First-principles data

When recoil-free γ-ray resonance absorption by tin-119 in Sn$_{4}$(PO$_{4}$)$_{3}$ [P6$_{3}$, hexagonal] is calculated with r²SCAN, the mean isomer shift against CaSnO3 or SnO2 is 2.98 mm/s.
We ran r2SCAN shifted to the HSE06 gap on Cs$_{2}$AgMg$_{2}$F$_{7}$ [I4/mmm, tetragonal] and found that its onset of direct absorption at 1 per μm is 6.30 eV, its computed onset above band gap is 0.80 eV, its onset of direct absorption at 10 per μm is 7.62 eV, its direct absorption at 589 nm is 0.00 per μm and its efficiency of an ideal solar cell 0.5 μm thick by direct absorption is 0.0 %.